Computed values

1. zinc blende gallium arsenide (space group F-43m, cubic), substitutional fluorine on the arsenic site, total spin moment of 1 μB in the +1 charge state and 0 μB in the 0 charge state: HSE06 (remark: one charge is never the lowest (negative U); it has rearranged away from the named sites; one vibration describes it poorly; from an extrapolated curve; such values missed their lab check) dimensionless Huang–Rhys coupling constant S for the defect relaxing in charge state +1 from its charge 0 geometry 76
2. amorphous InGaZnO4, O atom (neighbours Ga at 1.87 Å (which has 5 O), In at 1.99 Å (5 O), In at 2.17 Å (6 O); 2.56 Å from the defect) at an O vacancy (charge +2; the missing O was bonded to 2 In and 2 Ga; nearest metals In at 2.2 Å, Ga at 2.3 Å, Ga at 2.4 Å, In at 2.7 Å and Ga at 3.3 Å), 1 eV line broadening, absolute energy scale set by the measured peak of ZnO: LAK with a full core hole on r2SCAN geometries (remark: not checked against measurements; a learned potential made the glass) peak absorption cross section at the oxygen K edge (1st peak out of 3) 0.64 Mb, cross section at the 2nd of 3 maxima in the O K-edge NEXAFS 0.97 Mb, O K-edge XANES peak cross-section (peak 3 of 3) 0.71 Mb
3. Si(100) 2×1 with both atoms of every dimer bearing one H, etch step I(g) → I (on its neighbour Si and a further Si), with the surface's Si-Si parted (the first reaction of I• near the Si-Si back bond of (*Si)2(*SiH)SiI), surface unit cell of 1.18 nm²: r2SCAN+rVV10 (remark: not checked against measurements; the gas has taken charge in one state, which semilocal DFT tends to put too low; without the halogen atom's spin-orbit coupling) reactant adsorption energy before reaction (negative means binding) -0.55 eV
4. amorphous oxide of Ga and Zn in the atomic ratio 1:1, O atom (bonded to 1 Ga and 2 Zn; 3.00 Å from the defect) at interstitial H (charge +1; as a hydroxyl; nearest metals Zn at 2.2 Å, Zn at 2.5 Å, Ga at 2.7 Å, Zn at 2.7 Å and Ga at 2.8 Å): r2SCAN (remark: such values missed their lab check; a learned potential made the glass; includes a lasting rearrangement of the glass) C_Q(¹⁷O) 4.82 MHz, EFG tensor asymmetry 0.24
5. the reaction Al(CH3)2Cl* → Al(CH3)2* + Cl* on Al/Ni-terminated NiAl(110) precovered with 7.5 CH3 per nm², 0.94 nm² cell: optB88-vdW//rev-vdW-DF2 (remark: the same calculation in rev-vdW-DF2 missed its lab check on clean surfaces' barriers; an adsorbed state may be short-lived; the layer has a lower arrangement that the search missed; the barrier may be far too high, as the path may not begin at the reactant's lowest pose; the layer rearranges into a higher form than its reference, and a lower one may exist) barrier height from the adsorbed reactant to the transition state 0.90 eV
6. the reaction cod* → cyclo[CH2CH2CHCHCH2CHCHCH]* + H* on Pt(111), cod: 1,5-cyclooctadiene: harmonic transition-state theory on optB88-vdW//rev-vdW-DF2 (remark: the same calculation in rev-vdW-DF2 missed its lab check on barriers) decadic logarithm of the forward rate coefficient in s⁻¹ at 200 °C 7.5, decadic logarithm of the forward rate coefficient in s⁻¹ at 300 °C 8.5, decadic logarithm of the forward rate coefficient in s⁻¹ at 400 °C 9.2, common logarithm of the rate constant of the back reaction in s⁻¹ per site, at 300 °C and unit coverages 5.5, common logarithm of the reaction probability per molecule striking the surface from the gas at 300 °C 0.0
7. S-for-Mo substitution at the coincidence interface of TiN(001) on tetragonal MoSi2(110), solute on the most open Mo site, one per 1.06 nm², 6:12 cell match, 1.7° rotation, TiN strain 2.7% and -3.8%: r2SCAN (remark: not checked against measurements; an idealized interface, with no sites tried inside the TiN; the solute relaxes over 1 Å off that site) segregation energy E_seg (zero: solute substituting in bulk MoSi2, negative: bound) -4.12 eV
8. reaction Si2H6* → 2 SiH3* on Si-terminated tetragonal MoSi2(112) precovered with 3.6 (Cp) per nm², 1.65 nm² surface supercell: harmonic transition-state theory on r2SCAN+rVV10//rev-vdW-DF2 (remark: the same calculation in rev-vdW-DF2 missed its lab check on clean surfaces' barriers; the layer rearranges into a higher form than its reference, and a lower one may exist; the barrier may be too high, as the path starts above the reactants' lowest state; the search may have missed a lower arrangement of the layer) common logarithm of the rate constant of the back reaction in s⁻¹ per site, at 300 °C and unit coverages -4.9